1. MnPO₃ in C2/m, monoclinic: rev-vdW-DF2 theoretical lowest direct band-gap energy E_dir 2.183 eV
2. cesium sodium lanthanum chloride (Cs₂NaLaCl₆) in P4/mmm, tetragonal, at 6 GPa: GGA-PBEsol theoretical lowest direct band-gap energy E_dir 3.805 eV